Simulation summary

Q: What does r2SCAN give for Al$_\text{Ge}$ in tetragonal Sr$_2$Cu$_3$Ga$_4$Ge in P$\bar{4}$m2, no. 115 (1 out of 4)?
A: The electronic density of states near the Fermi level (within about 0.4 eV) is 0.375 states/eV per atom.

Task: estimate the PBEsol result for Ge$_\text{V}$ in cubic VCo$_3$ in Pm$\bar{3}$m, no. 221 (1 out of 8).
Answer: electronic density of states near the Fermi level (within about 0.4 eV) 1.079 states/eV per atom

Task: estimate the OFR2 result for the (010) surface plane of orthorhombic Ir$_3$Zn$_2$Ga in Cmmm, no. 65 (19.1-Å-thick slab).
Answer: work function 4.98 eV

Task: estimate the LC-ωPBE result for Mg2NF in Fd-3m.
Answer: E$_{onset}$ (α = 10 μm⁻¹) 7.612 eV, R(589 nm) 4.930 %, n(589 nm) 1.571, k (589 nm) 0.000, n(193 nm) 1.685 and k (193 nm) 0.000

Q: What does PBEsol give for the (11$\bar{2}$0) surface plane of hexagonal Hf$_4$GeC$_2$P in P$\bar{6}$m2, no. 187 (6.6-Å-thick slab)?
A: The electronic density of states near the Fermi level (within about 0.2 eV) is 0.518 states/eV per atom.

Q: What does LDA give for the (10-10) surface of NbMoSi in P-62m (17.9 Å film)?
A: The work function is 4.58 eV.

Q: What does r2SCAN give for a neutral Mo vacancy (site 4 of 4) in Mo4S5Se3 in P3m1 (36-atom cell, from the pure elements) (remark: doubtful: it includes the strain energy of another functional's geometry)?
A: The E$_f$ is 5.87 eV.

Q: What does LDA give for Br$_\text{S}$ (site 2 of 4) in trigonal Hf$_4$S$_4$SeTe$_3$ in P3m1, no. 156 (1 out of 12)?
A: The electronic density of states near the Fermi level (within about 0.4 eV) is 0.334 states/eV per atom.